First-principles data

Within r²SCAN+U+rVV10, C10H28Co2N2O18 (P-1) is found to have a rate of change of the band gap with pressure of -14.2 meV/GPa, a calculated hydrostatic deformation potential of the gap (dE_g/dlnV) of 0.37 eV, a calculated derivative of the smallest direct gap with respect to ln V of 0.48 eV, a log-log slope of magnetic moment versus volume of -0.01 and a bulk modulus of 25.9 GPa.
Within DFT-r2SCAN, Ca2MnRh4Ge3 (P-4m2) is found to have an electric field gradient (EFG) V_zz at calcium nuclei of 0.60 ×10²¹ V/m², an EFG asymmetry parameter η at the Ca site of 0.27, an absolute value of the nuclear quadrupole coupling constant of calcium of 0.594 MHz, a max. NQR freq. (Ca) of 0.126 MHz, an electric field gradient (EFG) V_zz at manganese nuclei of 1.47 ×10²¹ V/m² and an EFG asymmetry parameter η at the Mn site of 0.00.
NdNiSb2 (P4/nmm) was studied in DFT-r2SCAN, where its average volume per atom equals 23.6 Å³/atom.
Within r²SCAN+rVV10, Ag2PdBr2Cl2 (Cmce) is found to have a distance between the nearest palladium and chlorine atoms of 2.32 angstrom, a distance between the nearest palladium and bromine atoms of 2.45 angstrom and a distance between the nearest silver and chlorine atoms of 2.64 angstrom.
Within DFT-HSE06, K3Pu3SnSe8 (R-3m) is found to have a calculated VBM–CBM gap of 0.10 eV.
Within DFT-r2SCAN, ordered Mg0.2Zn0.8Ni (P4/mmm) is found to have a width of the hyperbolic frequency range of 0.00 eV and a mean interband ε″ (800–2500 nm) of 28.
ScTi4Ni5 (P4/mmm) was studied in DFT-r2SCAN, where its E_f equals -0.37 eV/atom.
Within r²SCAN+U shifted to the HSE06 gap, VWO4 (P-1) is found to have a calculated onset energy in excess of the band gap E_g of 0.14 eV, an E_onset (direct absorption, α = 10/μm) of 1.83 eV, an absorption coefficient at 589 nm from direct transitions of 8.3 per μm and an ideal solar cell efficiency η (thickness L = 0.5 μm, direct absorption) of 29.7 %.